{"formula": "Zn3Cd2S3Te2", "sg": "R3m, no. 160", "xc": "HSE06 hybrid DFT", "average electron effective mass [m_0]": 0.15}